Task: estimate the PET-MAD, on structures that it relaxed and DFT didn't result for the B2 ZrRu(110) surface (space group Pm$\bar{3}$m, #221) (remark: on (110), with the saddle 0.52 eV below the gas).
Answer: barrier to splitting gaseous N2 by a learned potential, which relaxed the structures 0.00 eV

Q: What does PET-MAD, on structures that it relaxed and DFT didn't give for the HfMoRu$_{2}$P$_{2}$(101) surface (space group P2$_{1}$/m, #11) (remark: on (101), nearest to Hf and Ru)?
A: The barrier to splitting gaseous N2 by a learned potential, which relaxed the structures is 0.43 eV, the barrier to splitting adsorbed N2 by a learned potential, which relaxed the structures is 1.80 eV, the transition-state energy for splitting N2 by a learned potential, which relaxed the structures is 0.43 eV and the energy of N2's fragments side by side by a learned potential, which relaxed the structures is -1.01 eV.

Task: estimate the PET-MAD, on structures that it relaxed and DFT didn't result for the Th$_{2}$RuPdSb$_{4}$(101) surface (space group P$\bar{4}$m2, #115) (remark: on the second side of (101), nearest to Ru and Sb).
Answer: barrier to splitting gaseous N2 by a learned potential, which relaxed the structures 0.46 eV, barrier to splitting adsorbed N2 by a learned potential, which relaxed the structures 1.28 eV, transition-state energy for splitting N2 by a learned potential, which relaxed the structures 0.46 eV and energy of N2's fragments side by side by a learned potential, which relaxed the structures -0.30 eV

Task: estimate the PET-MAD, on structures that it relaxed and DFT didn't result for the B2 TiOs(110) surface (remark: on (110), with the saddle 0.59 eV below the gas).
Answer: barrier to splitting gaseous N2 by a learned potential, which relaxed the structures 0.00 eV